Q: What does transition-state theory on ωB97M-V//r2SCAN+rVV10 give for the reaction O-H* + Hf(NMe2)4 → O-Hf(NMe2)3* + HNMe2 (Hf(NMe2)4 = tetrakis(dimethylamido)hafnium) at a full inhibitor layer of pyrrole (bound by pyrrole + OH* → C4H4N* + H2O; 3.3 per nm²), less one molecule per cell, on amorphous HfO2 with 6.7 OH per nm² (1.19 nm² cell, gas at 10 Pa) (remark: not checked against measurements; from a constrained structure, not a true saddle; one patch of a glass that a learned potential made; the top may be a constrained point on the way into the layer; with estimated vibrations)?
A: The Arrhenius activation energy for reaction from the adsorbed state (250 °C) is 0.26 eV, the decadic logarithm of the rate coefficient in s⁻¹ for reaction out of the adsorbed state at 250 °C is 5.0, the log10 of the backward rate constant (s⁻¹) at 250 °C is -2.2 and the base-10 logarithm of the reactive sticking coefficient, 250 °C is -2.0.

Task: estimate the transition-state theory on r2SCAN+rVV10 result for the reaction O-H* + PH2(tBu) → O-PH(tBu)* + H2 (PH2(tBu) = (tert-butyl)phosphine) on a-SiO₂ with a surface OH coverage of 4.1 per nm² (at a gas pressure of 10 Pa, in a 1.45 nm² simulation cell) (remark: this method missed its lab check on sticking probabilities; one patch of a glass that a learned potential made; the slab has a lower form; with estimated vibrations).
Answer: Arrhenius activation energy for reaction from the adsorbed state (250 °C) 2.74 eV, log10 of the first-order pre-exponential factor for reaction of the adsorbed species in s⁻¹ at 250 °C 11.2, decadic logarithm of the rate coefficient in s⁻¹ for reaction out of the adsorbed state at 250 °C -15.2, log10 of the backward rate constant (s⁻¹) at 250 °C -9.5 and base-10 logarithm of the reactive sticking coefficient, 250 °C -24.9

Q: What does transition-state theory on r2SCAN+rVV10 give for the reaction TiCl4 → TiCl3* + Cl* at a full inhibitor layer of bis(dimethylamino)dimethylsilane (bound by SiMe2(NMe2)2 → SiC4H12N* + C2H6N*; 1.1 per nm²) on clean TiN(100) (at a gas pressure of 10 Pa, in a 1.78 nm² simulation cell) (remark: not checked against measurements; with estimated vibrations)?
A: The Arrhenius activation energy for reaction from the adsorbed state (250 °C) is 0.38 eV, the log10 of the first-order pre-exponential factor for reaction of the adsorbed species in s⁻¹ at 250 °C is 13.1, the decadic logarithm of the rate coefficient in s⁻¹ for reaction out of the adsorbed state at 250 °C is 9.4, the log10 of the backward rate constant (s⁻¹) at 250 °C is 7.2 and the log10(r_fwd / s⁻¹) per site at 250 °C, reverse reaction neglected is 4.2.

Q: What does transition-state theory on rev-vdW-DF2//r2SCAN+rVV10 give for the reaction [C2H2N3]* + Mo(CO)6 → [C2H2N3]Mo(CO)5* + CO at a full inhibitor layer of 1,2,4-triazole (bound by triazole + NH2* → C2H2N3* + NH3; 3.4 per nm²), less one molecule per cell, on amorphous Si₃N₄ surface with 4.3 NH₂ nm⁻² and 4.3 NH nm⁻² (at a gas pressure of 10 Pa, in a 1.16 nm² simulation cell) (remark: not checked against measurements; its edge-sharing tetrahedra may be unusually reactive; one patch of a glass that a learned potential made; the slab has a lower form; with estimated vibrations)?
A: The Arrhenius activation energy for reaction from the adsorbed state (250 °C) is 1.33 eV, the decadic logarithm of the rate coefficient in s⁻¹ for reaction out of the adsorbed state at 250 °C is 0.0, the log10 of the backward rate constant (s⁻¹) at 250 °C is 4.4, the Ea for desorption of the gaseous product (Arrhenius, 250 °C) is 0.17 eV, the log10(k_des/s⁻¹) of the gaseous product at 250 °C is 12.8 and the base-10 logarithm of the reactive sticking coefficient, 250 °C is -11.6.

Task: estimate the transition-state theory on rev-vdW-DF2//r2SCAN+rVV10 result for the reaction HfCl4 → HfCl3* + Cl* at a full inhibitor layer of trichloro(propyl)silane (bound by Si(nPr)Cl3 → SiC3H7* + 3 Cl*; 1.3 per nm²), less one molecule per cell, on bare W(110) slab (at a gas pressure of 10 Pa, in a 1.48 nm² simulation cell) (remark: not checked against measurements; with estimated vibrations).
Answer: Arrhenius activation energy for reaction from the adsorbed state (250 °C) 0.30 eV, decadic logarithm of the rate coefficient in s⁻¹ for reaction out of the adsorbed state at 250 °C 10.2, log10 of the backward rate constant (s⁻¹) at 250 °C 9.7 and log10(r_fwd / s⁻¹) per site at 250 °C, reverse reaction neglected 4.1

Task: estimate the transition-state theory on r2SCAN+rVV10 result for the reaction [C5H7O2]* + Ru(tmm)(CO)3 → [C5H7O2]Ru(tmm)(CO)2* + CO (Ru(tmm)(CO)3 = tricarbonyl(trimethylenemethane)ruthenium) at a full inhibitor layer of acetylacetone (enol) (bound by Hacac → C5H7O2* + ½ H2; 2.4 per nm²) on bare Pt(111) slab (at a gas pressure of 10 Pa, in a 1.67 nm² simulation cell) (remark: not checked against measurements; an unconfirmed saddle; with estimated vibrations).
Answer: Arrhenius activation energy for reaction from the adsorbed state (250 °C) 1.78 eV, log10 of the first-order pre-exponential factor for reaction of the adsorbed species in s⁻¹ at 250 °C 11.8, decadic logarithm of the rate coefficient in s⁻¹ for reaction out of the adsorbed state at 250 °C -5.4, log10 of the backward rate constant (s⁻¹) at 250 °C 9.0 and base-10 logarithm of the reactive sticking coefficient, 250 °C -17.5

Q: What does transition-state theory on ωB97M-V//r2SCAN+rVV10 give for the reaction O-H* + Ru(tmm)(CO)3 → O-Ru(CO)3(tmm·H)* (Ru(tmm)(CO)3 = tricarbonyl(trimethylenemethane)ruthenium) at a full inhibitor layer of acetylacetone (enol) (bound by Hacac + OH* → C5H7O2* + H2O; 3.1 per nm²), less one molecule per cell, on a-Ta₂O₅ with a surface OH coverage of 4.7 per nm² (at a gas pressure of 10 Pa, in a 1.27 nm² simulation cell) (remark: not checked against measurements; one patch of a glass that a learned potential made; the slab has a lower form; with estimated vibrations)?
A: The Arrhenius activation energy for reaction from the adsorbed state (250 °C) is 0.99 eV, the decadic logarithm of the rate coefficient in s⁻¹ for reaction out of the adsorbed state at 250 °C is 2.6, the log10 of the backward rate constant (s⁻¹) at 250 °C is 3.7 and the log10(r_fwd / s⁻¹) per site at 250 °C, reverse reaction neglected is -3.4.

Q: What does transition-state theory on optB88-vdW//r2SCAN+rVV10 give for the reaction O-H* + hexyne → O-(hexyne·H)* (hexyne = 3-hexyne) on a-Al₂O₃ with a surface OH coverage of 7.2 per nm² (at a gas pressure of 10 Pa, in a 1.11 nm² simulation cell) (remark: r2SCAN+rVV10 missed its lab check on sticking probabilities; a lower path may exist; includes a surface proton's move; one patch of a glass that a learned potential made; the slab has a lower form)?
A: The Arrhenius activation energy for reaction from the adsorbed state (250 °C) is 1.54 eV, the decadic logarithm of the rate coefficient in s⁻¹ for reaction out of the adsorbed state at 250 °C is -3.7, the log10 of the backward rate constant (s⁻¹) at 250 °C is 0.4 and the log10(r_fwd / s⁻¹) per site at 250 °C, reverse reaction neglected is -8.7.

Task: estimate the transition-state theory on optB88-vdW//r2SCAN+rVV10 result for the reaction Hf(OtBu)4 → C16H35HfO4* + H* (by C-H scission; Hf(OtBu)4 = tetrakis(tert-butoxo)hafnium) on bare Mo(110) slab (at a gas pressure of 10 Pa, in a 1.54 nm² simulation cell) (remark: r2SCAN+rVV10 missed its lab check on sticking probabilities; with estimated vibrations).
Answer: Arrhenius activation energy for reaction from the adsorbed state (250 °C) 0.69 eV, decadic logarithm of the rate coefficient in s⁻¹ for reaction out of the adsorbed state at 250 °C 6.9, log10 of the backward rate constant (s⁻¹) at 250 °C 3.5 and base-10 logarithm of the reactive sticking coefficient, 250 °C 0.0

Q: What does transition-state theory on optB88-vdW//r2SCAN+rVV10 give for the reaction Ru(EtCp)2 → C14H17Ru* + H* (by C-H scission; Ru(EtCp)2 = bis(ethylcyclopentadienyl)ruthenium) at a full inhibitor layer of hexanethiol (bound by HexSH → C6H13S* + ½ H2; 6.1 per nm²) on bare Cu(111) (1.48 nm² cell, gas at 10 Pa) (remark: not checked against measurements; a surface atom is drawn up, over an unknown barrier; from a constrained structure, not a true saddle; with estimated vibrations)?
A: The Arrhenius activation energy for reaction from the adsorbed state (250 °C) is 5.53 eV, the decadic logarithm of the rate coefficient in s⁻¹ for reaction out of the adsorbed state at 250 °C is -39.4 and the base-10 logarithm of the reactive sticking coefficient, 250 °C is -53.2.

Task: estimate the transition-state theory on HSE06-D3(BJ)//r2SCAN+rVV10 result for the reaction O-H* + Ru(EtCp)2 → O-Ru(EtCp)* + EtCpH (Ru(EtCp)2 = bis(ethylcyclopentadienyl)ruthenium) at a full inhibitor layer of acetic acid (bound by AcOH + OH* → C2H3O2* + H2O; 3.4 per nm²), less one molecule per cell, on model native oxide of W: a-WO₃, 4.1 OH nm⁻² (at a gas pressure of 10 Pa, in a 1.46 nm² simulation cell) (remark: not checked against measurements; from a constrained structure, not a true saddle; its electronic state is in doubt; one patch of a glass that a learned potential made; with estimated vibrations).
Answer: Arrhenius activation energy for reaction from the adsorbed state (250 °C) 1.70 eV and decadic logarithm of the rate coefficient in s⁻¹ for reaction out of the adsorbed state at 250 °C -3.2

Q: What does transition-state theory on optB88-vdW//r2SCAN+rVV10 give for the reaction Hf(NMe2)4 → C8H23HfN4* + H* (by C-H scission; Hf(NMe2)4 = tetrakis(dimethylamido)hafnium) at a full inhibitor layer of butylamine (bound by BuNH2 → C4H10N* + ½ H2; 2.5 per nm²), less one molecule per cell, on bare Ru(0001) slab (at a gas pressure of 10 Pa, in a 1.57 nm² simulation cell) (remark: not checked against measurements; with estimated vibrations)?
A: The Arrhenius activation energy for reaction from the adsorbed state (250 °C) is 0.43 eV, the decadic logarithm of the rate coefficient in s⁻¹ for reaction out of the adsorbed state at 250 °C is 8.9, the log10 of the backward rate constant (s⁻¹) at 250 °C is 4.2 and the base-10 logarithm of the reactive sticking coefficient, 250 °C is 0.0.

Task: estimate the transition-state theory on rev-vdW-DF2//r2SCAN+rVV10 result for the reaction PCl3 → PCl2* + Cl* on adsorbate-free Ge(100) with p(2×2) dimer buckling (at a gas pressure of 10 Pa, in a 1.28 nm² simulation cell) (remark: this method missed its lab check on sticking probabilities; a lower path may exist).
Answer: Arrhenius activation energy for reaction from the adsorbed state (250 °C) 0.18 eV, decadic logarithm of the rate coefficient in s⁻¹ for reaction out of the adsorbed state at 250 °C 11.3, log10 of the backward rate constant (s⁻¹) at 250 °C -0.9 and log10(r_fwd / s⁻¹) per site at 250 °C, reverse reaction neglected 4.1

Task: estimate the transition-state theory on optB88-vdW//r2SCAN+rVV10 result for the reaction Ru(cymene)(chd) → C16H21Ru* + H* (by C-H scission; Ru(cymene)(chd) = (1,3-cyclohexadiene)(p-cymene)ruthenium) on bare C54-TiSi2(001) (1.57 nm² cell, gas at 10 Pa) (remark: r2SCAN+rVV10 missed its lab check on sticking probabilities; a higher saddle may lie on the way; the adsorbed molecule has a nearly broken bond; the slab has a lower form).
Answer: Arrhenius activation energy for reaction from the adsorbed state (250 °C) 0.26 eV and decadic logarithm of the rate coefficient in s⁻¹ for reaction out of the adsorbed state at 250 °C 10.7